Computed values

compound  case  functional  remark  core-level O 1s binding-energy shift (relative to its element's mean in the defect-free film) [eV]
low-density a-InGaZnO₄ model with ρ = 4.75 g·cm⁻³  O atom (neighbours Ga at 1.84 Å (which has 4 O), Zn at 1.94 Å (4 O), In at 2.12 Å (5 O)), quenched sample no. 8, free of defects  HSE06 ΔSCF on r2SCAN geometries  not checked against measurements; a learned potential made the glass  -0.21